Computed values

Calculations on a Hf-site vacancy (V_Hf) in HfTiO₄ [P2/c] (under the most favorable growth conditions for the defect) with r2SCAN with HSE06 band edges yield a formation energy with the Fermi level at midgap of 3.39 eV.